Calculated properties

- Ti5Ru6As in Immm, (001) surface, 12.9 Å film: hybrid DFT (HSE06) work function 4.65 eV
- Ag3 Ru1 Sc4 in P4/mmm, (110) face, 4.6 Å thin film: hybrid DFT (HSE06) work function 3.48 eV
- Ag1 Ga1 Zn1, (11$\bar{2}$0) surface slab, roughly 9 Å in thickness, outermost Ag sites occupied by Au: BEEF-vdW work function 4.66 eV
- Si1 W1 in P4/nmm, (110) face, 11.2 Å thin film: mBEEF work function 4.59 eV
- ordered Hf$_{2}$Ge$_{0.5}$Si$_{0.5}$ in P4/mcc, (101) face, 10.2 Å thin film: r2SCAN+rVV10+SOC work function 3.55 eV
- CoPt4Zn in P4/mmm, (110) surface, 5.8 Å film: DFT (r2SCAN) work function 5.28 eV
- YIrPtSi2 in P4/nmm, (100) surface, 8.2 Å film: optB88-vdW work function 4.64 eV
- N4 Ti3 V2 in C2/m, (001) face, 6.2 Å thin film: BEEF-vdW work function 4.04 eV